First-principles data

Compound; Case; Functional; Remark; Core-level Ru 3d5/2 binding-energy shift (relative to Ru bonded to 7 C in gaseous Ru(dmbd)(CO)3, after adding the adsorbate-free surface's work function) [eV]
Pt(111), with a quarter layer of O in fcc hollows (2×2); "Ru atom (in C9H9O3Ru; bonded to 7 C, and to Pt of the surface) of the adsorbed product of the step Ru(dmbd)(CO)3 → C9H9O3Ru* + H* (Ru(dmbd)(CO)3 dissociates at a C-H bond of one of the diene's methyls; dmbd = 2,3-dimethylbutadiene), coverage 0.94 per nm²"; PBEsol ΔSCF on r²SCAN+rVV10 geometries; "not checked against measurements; the program warned about the relaxation's electronic state; the product may have lower forms; less sure for a transition metal in a compound"; -0.96